Calculated properties

Crystal & Symmetry & Theory & Remark & Result \\
\hline
cubic SrSi₂ & - & HSE06 with spin–orbit coupling & - & intrinsic carrier density at 300 K 1.2e+19 cm⁻³; intrinsic carrier density at 600 K 5.7e+19 cm⁻³; intrinsic carrier density at 900 K 1.3e+20 cm⁻³ \\
Ga3AsS3 & Cm & r2SCAN with spin–orbit coupling & - & intrinsic carrier density at 900 K 3e+16 cm⁻³ \\
Ag3CuIn4Te8 & P-4 & r2SCAN with spin–orbit coupling & The undoped crystal's own electrons and holes change the coefficient by 10 μV/K or more up to 10¹⁸ per cm³ at 600 K and up to 10¹⁹ at 900 K, and the second set's often at heavier doping and lower temperature too. Those values, of which some even have their sign reversed, hang on the gap, and on giving electrons and holes the same relaxation time. r2SCAN usually makes a gap too narrow. HSE06 gives these bands a gap of 0.77 eV & intrinsic carrier density at 300 K 2.5e+15 cm⁻³; intrinsic carrier density at 600 K 2.4e+17 cm⁻³; intrinsic carrier density at 900 K 1.6e+18 cm⁻³ \\
ZrBr & R-3m & HSE06 with spin–orbit coupling & - & intrinsic carrier density at 300 K 1.4e+19 cm⁻³; intrinsic carrier density at 600 K 9.1e+19 cm⁻³; intrinsic carrier density at 900 K 1.9e+20 cm⁻³ \\
PtSe & P4₂/mmc & HSE06 with spin–orbit coupling & - & intrinsic carrier density at 600 K 3.3e+15 cm⁻³; intrinsic carrier density at 900 K 2.1e+17 cm⁻³ \\
BaZnSi & P63/mmc & r2SCAN with spin–orbit coupling & The undoped crystal's own electrons and holes change the coefficient by 10 μV/K or more up to 10²¹ per cm³ at 300 K, up to 10²¹ at 600 K and up to 10²¹ at 900 K, and the second set's often at heavier doping and lower temperature too. Those values, of which some even have their sign reversed, hang on the overlap, and on giving electrons and holes the same relaxation time. r2SCAN can close a real gap. HSE06 gives these bands no gap & intrinsic carrier density at 300 K 6.9e+20 cm⁻³; intrinsic carrier density at 600 K 7.4e+20 cm⁻³; intrinsic carrier density at 900 K 8.4e+20 cm⁻³ \\
SrB₂C₂ & I4/mcm & r2SCAN with spin–orbit coupling & The undoped crystal's own electrons and holes change the coefficient by 10 μV/K or more up to 10¹⁸ per cm³ at 600 K and up to 10¹⁹ at 900 K, and the second set's often at heavier doping and lower temperature too. Those values hang on the gap, and on giving electrons and holes the same relaxation time. r2SCAN usually makes a gap too narrow. HSE06 gives these bands a gap of 0.85 eV & intrinsic carrier density at 300 K 9.8e+14 cm⁻³; intrinsic carrier density at 600 K 6.1e+17 cm⁻³; intrinsic carrier density at 900 K 7.3e+18 cm⁻³ \\
TlP₅ & Pmc2₁ & HSE06 with spin–orbit coupling & - & intrinsic carrier density at 900 K 7.3e+15 cm⁻³ \\
CuHgInTe₃ & Cm & r2SCAN with spin–orbit coupling & The undoped crystal's own electrons and holes change the coefficient by 10 μV/K or more up to 10¹⁹ per cm³ at 300 K, up to 10¹⁹ at 600 K and up to 10²⁰ at 900 K, and the second set's often at heavier doping and lower temperature too. Those values, of which some even have their sign reversed, hang on the gap, and on giving electrons and holes the same relaxation time. r2SCAN usually makes a gap too narrow. HSE06 gives these bands a gap of 0.34 eV & intrinsic carrier density at 300 K 6.5e+17 cm⁻³; intrinsic carrier density at 600 K 2.9e+18 cm⁻³; intrinsic carrier density at 900 K 8.1e+18 cm⁻³ \\
RuAsP & Pmn2₁ & HSE06 with spin–orbit coupling & - & intrinsic carrier density at 600 K 4.8e+15 cm⁻³; intrinsic carrier density at 900 K 2.7e+17 cm⁻³ \\
Ba₂MgAsP & Cmc2₁ & r2SCAN with spin–orbit coupling & The undoped crystal's own electrons and holes change the coefficient by 10 μV/K or more up to 10¹⁸ per cm³ at 900 K, and the second set's often at heavier doping and lower temperature too. Those values hang on the gap, and on giving electrons and holes the same relaxation time. r2SCAN usually makes a gap too narrow. HSE06 gives these bands a gap of 1.37 eV & intrinsic carrier density at 600 K 1.1e+15 cm⁻³; intrinsic carrier density at 900 K 8.2e+16 cm⁻³ \\
Bi₃In₅S₁₂ & C2/m & HSE06 with spin–orbit coupling & - & intrinsic carrier density at 900 K 2.1e+15 cm⁻³ \\